zinc-blende SiGe, (110) facet, H-terminated 4.0 Å slab; DFT (LDA); ionization potential: 5.1 eV
In$_2$ZnTe$_4$ (I$\bar{4}$, #82); DFT (PBEsol); volume: 33 Å³ per atom
Ga$_2$AlLi$_3$S$_6$ (C2, #5), freestanding sheet, 1 layer thick; PBE+D3(BJ); ionization potential: 7.0 eV
ilmenite-type LiAsO$_3$, Sn$_\text{As}$ defect, 25% Sn substitution; DFT (r2SCAN); net spin moment of the cell: 1 μB; largest spin moment on one atom: 0.164 μB